Simulation summary

H on Se's site in MgZnSe2 (P-4m2) (an ordered alloy) was studied in r2SCAN+rVV10, where its d_NN(H–Mg) at q = +1 equals 1.91 Å and its off-centre displacement of the H atom at charge +1 equals 0.79 Å.